First-principles data

Task: estimate the r²SCAN+rVV10 result for a short-circuited TiC(111)/Hf₀.₅Zr₀.₅O₂(001)/TiC(111) capacitor with a polar Pca2_1 film and C-terminated electrodes (8 cation planes thick, ordered alloy, rock-salt TiC strained to fit the film, single domain, polarization counted from cubic fluorite, at the interface that the polarization points toward) (remark: not checked against measurements; an electrode reconstructed; an interface reacted; the film reconstructed here).
Answer: areal density of contacts from the film's Zr to the electrode's C 13.9 per nm², shortest length of contacts from the film's Zr to the electrode's C 2.30 Å, mean length of contacts from the film's Zr to the electrode's C 2.62 Å, areal density of contacts from the film's Zr to the electrode's Ti 10.1 per nm², shortest length of contacts from the film's Zr to the electrode's Ti 3.04 Å and mean length of contacts from the film's Zr to the electrode's Ti 3.57 Å